DFT results

| Crystal | Symmetry | System | Functional | Volume [Å³/atom] |
|---|---|---|---|---|
| orthorhombic Cu₂Pd₃Ni | Cmmm, no. 65 | - | PBEsol | 12.9 |
| rhombohedral LaTlTe₂ | R-3m, no. 166 | - | r²SCAN+rVV10 | 37.3 |
| V3Se5 | C2/m | - | r²SCAN+rVV10 | 20.1 |
| trigonal thallous selenide | P31m, no. 157 | - | HSE06+D3 | 29.6 |
| triclinic ZrRh₂S₅ | P-1, no. 2 | - | r²SCAN+rVV10 | 17.7 |
| triclinic CrP₂N₅ | P-1, no. 2 | - | HSE06+D3 | 12.8 |
| orthorhombic Ti₂GeO₆ | Ibam, no. 72 | - | r²SCAN | 17.2 |
| Co2Pt8Be7Ga3 | Pmmm | - | r²SCAN | 11.9 |
| MnHf3Te4 | P-3m1 | no spin | r²SCAN+rVV10 | 26.9 |
| orthorhombic FeNbB₂ | Pnma, no. 62 | - | PBEsol | 9.5 |
| orthorhombic AgLuCaTe₃ | Pnma, no. 62 | - | r²SCAN+rVV10 | 28.7 |
| orthorhombic Ir₂RuO₇ | C222₁, no. 20 | - | r²SCAN+rVV10 | 10.4 |
| tetragonal Ga₂FeCoSr₄As₂O₆ | P-4m2, no. 115 | - | r²SCAN | 15.3 |
| orthorhombic PbPdNd₂ | Pmn2₁, no. 31 | - | r²SCAN | 28.1 |
| rhombohedral Al₁₀Ga₂O₁₇ | R3m, no. 160 | - | r²SCAN | 10.8 |
| rhombohedral Ag₃Sc₂Sb₃ | R3c, no. 161 | - | r²SCAN | 23.9 |
| monoclinic FeYSr₃N₄ | P2₁/c, no. 14 | - | r²SCAN | 17.1 |
| monoclinic Ta₃SiBi₂ | C2/m, no. 12 | - | r²SCAN+rVV10 | 21.9 |
| monoclinic ZrMgAs₂Se₆ | C2/m, no. 12 | - | r²SCAN+rVV10 | 23.9 |
| triclinic VAg₂CaO₄ | P1, no. 1 | - | r²SCAN+U | 14.5 |
| TeS2 | Ama2 | no spin | r²SCAN+rVV10 | 29.9 |
| trigonal AlGaN₂ | P3m1, no. 156 | - | r²SCAN | 10.9 |
| triclinic Tc₆Ti₂Mn₃Cu₃Ca₂O₂₄ | P1, no. 1 | - | r²SCAN+U | 10.7 |
| orthorhombic Cr₂Ge | Cmcm, no. 63 | - | r²SCAN | 15.3 |
| hexagonal Sr₃Ba₂Si₇ | P-62m, no. 189 | - | r²SCAN | 26.6 |
| hexagonal HfO₄C | P-6m2, no. 187 | - | r²SCAN+rVV10 | 12.6 |
| hexagonal In₈FeMn₃Cu₄O₂₀ | P-6m2, no. 187 | - | r²SCAN+U | 12.7 |
| hexagonal InZn₃N₃ | P6₃/mmc, no. 194 | - | r²SCAN | 11.9 |
| rhombohedral Pt₃RhCo₄ | R-3m, no. 166 | - | r²SCAN | 13.2 |
| triclinic Cr₉Cd₃TeS₁₅ | P1, no. 1 | - | r²SCAN | 19.6 |
| cubic MoFe₃O₆ | Ia-3, no. 206 | - | r²SCAN+U | 10.9 |
| orthorhombic SiNH | Pmn2₁, no. 31 | no spin | r²SCAN+rVV10 | 10.9 |